Calculated properties

Ta3W3C5 [Cm]; MACE-MPA-0 (machine-learned potential); volume per atom 11.6 Å^3/atom
HfO₈Ta₃ [R3̄]; PBE; volume per atom 10.9 Å^3/atom